{"formula": "fluorinated α-Al₂O₃ (0001) surface with an F coverage of 10.2 nm⁻²", "case": "reaction Al* + 3 F* + 3 CH3COOH(g) → Al vacancy + Al(CH3COO)3(g) + 3 HF(g) at a top Al atom (originally bonded to 3 F and 3 O), restructured surface, 1.37 nm² supercell", "xc": "ωB97M-V//r²SCAN+rVV10", "remark": "r2SCAN+rVV10 missed its lab check on which materials etch; the surface has many rebuilt forms, and lower ones may exist", "overall reaction energy, normalized per atom removed [eV]": 4.23}
{"formula": "monoclinic HfO₂", "sg": "P2₁/c", "case": "W at an interstitial site (Wᵢ), spin magnetic moments of 0 and 1 μB in charge states 0 and -1, respectively", "xc": "HSE06 + one-dimensional multiphonon theory", "remark": "the spin is unsure; a lower electronic state was found; the carrier changes its orbital on the way; from an extrapolated curve; such values missed their lab check badly, and real capture can be far faster", "electron capture cross-section σn at 300 K via direct multiphonon emission, defect charge q = 0 before capture [cm²]": 1.3e-17, "electron capture cross-section σn at 150 K via direct multiphonon emission, defect charge q = 0 before capture [cm²]": 1.5e-19, "electron capture cross-section σn at 450 K via direct multiphonon emission, defect charge q = 0 before capture [cm²]": 7e-17, "nonradiative electron capture coefficient at 300 K, direct multiphonon emission, for a center initially in charge state 0 [cm³/s]": 1.2e-10, "local Arrhenius activation energy of the electron-capture cross-section σn at about 300 K, trap charge 0 before capture [eV]": 0.13}
{"formula": "gas-phase ion-pair formation e⁻ + WCl5(NEt2) → WCl4(NEt2)⁺ + Cl⁻ + e⁻", "xc": "PBE0-D3(BJ)//ωB97X-D3(BJ)", "remark": "not checked against measurements", "minimum energy thermochemically required for the reaction at 0 K [eV]": 6.22}
{"formula": "wurtzite GaN", "case": "Fe-Si pair (FeGa–SiGa), q = +1, S = 5/2, approximately C1 symmetry", "xc": "PBEsol on HSE06 geometries", "spin population summed over all Fe atoms [electrons]": 3.83, "spin population summed over all Ga atoms [electrons]": 0.16, "spin population summed over all N atoms [electrons]": 0.99, "spin population summed over all Si atoms [electrons]": 0.01}
{"formula": "aqueous conversion of [Ta(C5H9NO2)(OH)5] (octahedral, singlet, ligand bound by 1 carboxyl O, protonated at amine N) to [Ta(C5H8NO2)(OH)4] (octahedral, singlet, ligand bound by 1 amine N and 1 carboxyl O)", "case": "balanced by liquid water; ligand, in any protonation state: L-prolinate", "xc": "r²SCAN-D4/SMD//B3LYP-D4 with no outer waters", "remark": "not checked against measurements", "change in standard Gibbs free energy at 25 °C [kJ/mol]": -10.0}
{"formula": "a single Mo adatom on Al(111) with Mg in a quarter of its top layer", "xc": "RPBE", "remark": "the same calculation in r2SCAN+rVV10 missed its lab check on metal adatoms; the adatom is metastable, as it's lower once it enters or rearranges the surface; functionals disagree on its spin; the added element's arrangement is assumed", "ΔE_ads from the free atom (negative = exothermic) [eV]": -2.951}
{"formula": "am-Ga₂O₃", "case": "O atom (neighbours Ga at 1.84 Å (which has 4 O), Ga at 1.86 Å (5 O), Ga at 2.04 Å (5 O)), melt-quench model no. 5, without defects, 1 eV smearing, energy calibration from the experimental ZnO peak position", "xc": "r²SCAN with a full core hole", "remark": "such values missed their lab check; a learned potential made the glass", "O K-edge XANES onset energy at σ = 0.25 Mb [eV]": 532.68, "intensity-weighted mean energy of the O K-edge absorption (528–548 eV) [eV]": 538.75, "O K-edge XANES peak energy (peak 1 of 3) [eV]": 534.5, "E_peak (O K-edge XAS, 2nd of 3 peaks) [eV]": 537.9, "energy of the 3rd of 3 peaks in the O K-edge XAS spectrum [eV]": 540.5}
{"formula": "α-quartz SiO₂", "case": "S-Li pair (S_O–Liᵢ), spin magnetic moments of 0 and 1 μB in charge states +1 and 0, respectively", "xc": "HISS", "remark": "one charge is never the lowest (negative U); the pair isn't bound at some charges; one vibration describes it poorly; from an extrapolated curve; such barriers missed their lab check, and real ones can be far lower", "classical electron-capture energy barrier from the crossing of the configuration-coordinate curves, initial charge +1 [eV]": 0.80, "Marcus-theory energy barrier to electron capture, initial charge +1 [eV]": 0.52, "Marcus hole-capture barrier, q = 0 [eV]": 0.65}
{"formula": "AlN(101̄0) with one NH₂ on each surface Al atom and one H on each surface N atom", "case": "surface N atom (bonded to 3 H and Al; donating 2 H bonds to Cl, donating an H bond to N; 0.1 Å above the adsorbate-free surface's top heavy atom) beside the adsorbed product of the step N-H* + TiCl4 → N-TiCl3* + HCl, adsorption density 1.08 nm⁻²", "xc": "r²SCAN ΔSCF on r²SCAN+rVV10 geometries", "remark": "its lab check passed, but had no case like this; the product may have lower forms", "N 1s binding energy (referenced to the vacuum level of the adsorbate-free surface, calibrated to one measured line) [eV]": 404.09, "ΔEB(N 1s) relative to the substrate line [eV]": 3.22, "initial-state part of BE(N 1s) − BE(substrate N 1s) [eV]": 1.94, "relaxation contribution to the N 1s chemical shift with respect to the substrate peak [eV]": 1.28}
{"formula": "near-interfacial V_O in an amorphous La₂O₃/SiO₂ bilayer, both layers amorphous", "case": "with the Fermi level at the a-La₂O₃ VBM and O₂ molecules as reference state, 0.8 Å into a-La₂O₃ from interface 2, bonds to 3 lanthanum and 1 silicon", "xc": "r²SCAN", "remark": "one site in one model; not checked against measurements", "formation energy (q = 0) [eV]": 5.89}
{"formula": "amorphous 4:1:1 indium-gallium-zinc oxide", "case": "Zn atom (bonded to 4 O at 1.88 to 2.00 Å), pristine, quenched model 5", "xc": "r²SCAN with semicore states", "remark": "such values missed their lab check; a learned potential made the glass", "⁶⁷Zn C_Q [MHz]": -19.9}
{"formula": "SiO₂/Si₃N₄", "case": "added Se atom (bonded to 2 Si at 2.09 to 2.24 Å with an angle of 96°; 4.2 Å into the amorphous Si3N4 from the interface) at an N dangling bond (backed by two Si) with Se in place of the N (charge 0; 4.2 Å into the amorphous Si3N4 from the interface) in a stack", "xc": "PBEsol ΔSCF on HSE06 geometries", "remark": "atoms' shifts narrowly missed their lab check; one small model of the interface", "Se 3d BE shift with respect to H₂Se vapour (energy zero: a-Si₃N₄ valence band maximum for the solid, vacuum level for the vapour) [eV]": -8.55}
{"formula": "low-density amorphous InGaZnO₄ (5.24 g/cm³)", "case": "O atom (neighbours Ga at 1.89 Å (which has 5 O), In at 2.16 Å (5 O), In at 2.26 Å (5 O), In at 2.26 Å (6 O)), melt-quench model no. 6, without defects, 1 eV smearing, energy calibration from the experimental ZnO peak position", "xc": "LAK with a full core hole on r²SCAN geometries", "remark": "not checked against measurements; a learned potential made the glass", "O K-edge XANES peak height (absolute cross section, peak 1 of 2) [Mb]": 1.07, "O K-edge XAS peak cross-section (peak 2 of 2) [Mb]": 0.96}
{"formula": "bare Rh(111) surface", "case": "ordered monolayer of the carboxylic acid C13H10O2 (R-COOH → RCOO* + ½ H2, R = biphenyl-4-yl), Γ = 4.02 molecules nm⁻², 2/cell", "xc": "r²SCAN+rVV10 on rev-vdW-DF2 geometries", "remark": "not checked against measurements", "ΔE_rxn per molecule (vs uncoated surface + gas, negative if favourable) [eV]": -1.73, "substrate workfunction (WF) before SAM deposition [eV]": 5.24}
{"formula": "amorphous HfO2 and amorphous SiO2 between TiN(001) electrodes with 1.7 more O per nm²", "case": "Ti atom (bonded to 5 N at 1.99 to 2.17 Å and 1 Cl at 2.69 Å; bonded to the added Cl; in the electrode's outer plane against the amorphous HfO2) at Cl on O's site (2.4 Å into the amorphous HfO2 from the electrode's outer plane) in a stack", "xc": "r²SCAN ΔSCF", "remark": "atoms' shifts narrowly missed their lab check; one small model of the interface; the stack has a lower, rebuilt form; includes a wider rearrangement of the stack", "Fermi-level-referenced Ti 2p3/2 binding energy (calibrated with one measured line) [eV]": 455.15, "shift in the titanium 2p binding energy from its average in the interior of the electrode in the structure without the defect [eV]": 0.02}
{"formula": "amorphous 1:3:6 indium-gallium-zinc oxide", "case": "O atom (bonded to 1 Ga and 3 Zn; 2.76 Å from the defect) at interstitial H (charge -1; as H on metal; nearest metals Zn at 1.7 Å, Ga at 1.7 Å, Zn at 2.5 Å, Zn at 2.9 Å and Zn at 3.1 Å)", "xc": "r²SCAN", "remark": "not checked against measurements; a learned potential made the glass; usually not the lowest form at this charge; without the cell's charged background, about 0.2 eV higher per unit of positive charge; with the core hole its sign may differ", "initial-state O 1s core-level binding energy shift relative to the O average in the defect-free film [eV]": -0.30, "initial-state ΔBE(O 1s) vs. the same atom without the defect [eV]": -0.25}
{"formula": "Sb_4 on Ru(0001)-(2×2)-O (0.25 ML, hcp sites)", "case": "most favorable lying-down configuration", "xc": "r²SCAN+rVV10", "remark": "the slab's magnetism may be an artefact", "shortest Sb-Sb distance in the cluster [angstrom]": 3.09, "closest contact with a surface Ru atom [angstrom]": 2.54, "Bader charge transfer from the cluster to the support (positive when the cluster loses electrons) [e]": 0.92, "μ_spin(cluster), Hirshfeld [μ_B]": 0.0, "cluster–substrate binding energy excluding the relaxation of the detached cluster (positive = bound) [eV]": 11.79}
{"formula": "Ga substituting for Hf near the a-HfO₂/a-In₃GaZn₂O₈ interface", "case": "0.1 Å into the amorphous In3GaZn2O8 from interface 1, at a site bonded to 6 O, Fermi level at the VBM of amorphous In3GaZn2O8, against α-Ga and hcp Hf", "xc": "HISS", "remark": "one site in one model; a hybrid's energy for a metal is a doubtful reference; not checked against measurements", "formation energy (q = +1) [eV]": 5.19, "formation energy (q = 0) [eV]": 7.38, "formation energy (q = -1) [eV]": 8.71}
{"formula": "antipolar orthorhombic (Pbca) HfO2 with La on 12.5% of the cation sites and compensating vacancies on 3.12% of the O sites, with the dopants clustered on neighbouring sites", "case": "Hf₂₈La₄O₆₂ supercell, zero stress", "xc": "GGA-PBEsol", "remark": "not checked against measurements", "smallest pseudocubic lattice constant [angstrom]": 5.063, "middle pseudocubic lattice parameter [angstrom]": 5.149, "pseudocubic long-axis length [angstrom]": 5.260}
{"formula": "gaseous CoMe(CO)2", "case": "name: dicarbonyl(methyl)cobalt", "xc": "G0W0@ωB97X-D3(BJ)//ωB97X-D3(BJ)", "remark": "not checked against measurements", "binding energy of occupied level 13, counted from the highest, with levels of like energy grouped [eV]": 12.8, "binding energy of occupied level 14, counted from the highest, with levels of like energy grouped [eV]": 15.2, "binding energy of occupied level 15, counted from the highest, with levels of like energy grouped [eV]": 15.6, "binding energy of occupied level 16, counted from the highest, with levels of like energy grouped [eV]": 16.6, "binding energy of occupied level 17, counted from the highest, with levels of like energy grouped [eV]": 16.8, "binding energy of occupied level 18, counted from the highest, with levels of like energy grouped [eV]": 19.7}
{"formula": "WC", "sg": "P-6m2", "case": "Sb on W's site, rich limits set by the pure elements or spontaneous vacancies, ignoring other compounds", "xc": "RPBE on r²SCAN geometries", "remark": "not checked against measurements", "defect formation energy of dissolved Sb, W-rich chemical potentials, bulk Sb reference [eV]": 6.18, "defect formation energy of dissolved Sb, C-rich chemical potentials, bulk Sb reference [eV]": 5.78}
{"formula": "cubic C", "sg": "Fd3̄m", "case": "Au on a lattice site (AuC), spin magnetic moments of 2 and 1 μB in charge states -1 and -2, respectively", "xc": "r²SCAN", "remark": "this method missed its lab check", "transition level ε(-/2-) measured from the VBM [eV]": 4.12, "transition level ε(-/2-) measured down from the CBM [eV]": 0.24}
{"formula": "4H-SiC", "sg": "P6₃mc", "case": "Cl-P pair (ClC–PSi), 4H polytype, charge +1, spin 1/2, on the hexagonal site of C and the hexagonal site of Si, about Cs symmetry, nucleus: Si with 4 C at 1.89 to 1.90 Å, 2.65 Å from the atom with the most spin", "xc": "HSE06", "atomic spin population (Voronoi partitioning) [electrons]": 0.055, "p-projected spin magnetization within the atom's PAW sphere [electrons]": 0.001, "integrated d spin density inside the atomic PAW sphere [electrons]": 0.014}
{"formula": "O_N near the interface of the Si₃N₄-capped polar faces of GaN", "case": "distance from interface 1 3.9 Å, within GaN, (0001) Ga-face in contact with Si₃N₄", "xc": "r²SCAN", "remark": "one site in one model; shallow levels aren't counted", "charge state stable throughout the band gap of GaN [e]": 1}
{"formula": "activated complex of the gas-phase reaction in which Si₂Cl₆ silylates SnCl₂ to yield Sn(SiCl₃)Cl and SiCl₄", "case": "along the singlet reaction coordinate", "xc": "ωB97X-D3(BJ)", "interatomic distance R(Sn-Cl) of the cleaving bond [angstrom]": 2.87, "Sn–Cl Mayer BO (bond being broken)": 0.28, "Si–Si distance of the bond being broken [angstrom]": 2.68, "Si-Si Mayer bond order (breaking bond)": 0.55, "r_Sn–Si (forming bond) [angstrom]": 3.04, "MBO of the forming Sn–Si bond": 0.24}
{"formula": "amorphous 3:2:1 indium-gallium-zinc oxide", "case": "O atom (bonded to 3 In and 1 Ga at 1.92 to 2.40 Å), pristine, quenched model 6", "xc": "r²SCAN with semicore states", "remark": "such values missed their lab check; a learned potential made the glass", "¹⁷O NMR quadrupolar coupling parameter C_Q [MHz]": 3.22}
{"formula": "cubic AuAl₂", "sg": "Fm3̄m", "case": "V_Al–B complex, 7 Al and 1 Au around B, with one Au hop giving V_Au + Au_Al", "xc": "PBEsol on rescaled r²SCAN geometries", "remark": "not checked against measurements; the lowest interstitial has a host atom off its site, which may take a high barrier to reach", "Eb of interstitial B to the vacancy (no ZPE, Eb > 0 for attraction) [eV]": 2.23, "zero-point-corrected vacancy binding energy E_bind of interstitial B (ZPE from r2SCAN, positive when binding is favorable) [eV]": 2.23}
{"formula": "the reaction Zr(CH3)2Cp2* → Zr(CH3)2(Cp)* + (Cp)* on Al-terminated D023-ZrAl3(110)", "xc": "rev-vdW-DF2", "remark": "this method puts whole depositions too far uphill", "reaction energy for separately adsorbed reactants and products [eV]": -0.79}
{"formula": "CoSi", "sg": "P213", "case": "free-standing 3.07 nm thick (100) film, 56 atomic layers, both faces Co/Si-terminated and cut 1.32 Å above the next Co/Si layer, 300 K, current along the less conductive in-plane <100> axis, by projection on atomic spheres", "xc": "r²SCAN", "remark": "magnetic here, unlike the bulk, perhaps spuriously; functionals differ widely on its moments", "fraction of the ballistic conductance carried by layer 7 from the top (Co) [%]": 2.1, "fraction of the ballistic conductance carried by layer 8 from the top (Si) [%]": 0.1, "fraction of the ballistic conductance carried by layer 9 from the top (Si) [%]": 0.1, "fraction of the ballistic conductance carried by layer 10 from the top (Co) [%]": 2.7, "fraction of the ballistic conductance carried by layer 11 from the top (Co) [%]": 2.4, "fraction of the ballistic conductance carried by layer 12 from the top (Si) [%]": 0.1}
{"formula": "gaseous Pt(CO)3(PMe3)⁻", "case": "doublet, in loosely held pieces, anion of: tricarbonyl(trimethylphosphine)platinum", "xc": "ωB97X-D3(BJ)", "Hirshfeld atomic charge of Pt [e]": 0.00, "Hirshfeld spin on Pt": 0.16}
{"formula": "hydroxylated anatase TiO₂(001) surface (4.7 terminal OH/nm²)", "case": "surface Ti atom (bonded to 4 O, and to O of the adsorbate; 1.6 Å below the adsorbate-free surface's top heavy atom) beside intact adsorbed butanal, adsorption density 0.78 nm⁻²", "xc": "r²SCAN ΔSCF on r²SCAN+rVV10 geometries", "remark": "the real surface's full reconstruction is left out; its calibration, in a metal, may not carry over; at best metastable, as a reacted form is lower; a bond of the surface opens; less sure for a transition metal in a compound", "Ti 2p3/2 binding energy (referenced to the vacuum level of the adsorbate-free surface, calibrated to one measured line) [eV]": 463.15}
{"formula": "one Sc atom replacing one Si atom 0.4 Å under the Si-terminated (101̄2) face of TaSi₂", "xc": "RPBE on rescaled rev-vdW-DF2 geometries", "remark": "the same calculation in rev-vdW-DF2 missed its lab check on pure metals", "reaction energy ΔE for host + Sc(s) → Sc-substituted host + Si(s) [eV]": 0.08, "E_segr from a like site at 4.2 Å depth to this site (negative if exothermic) [eV]": -1.32}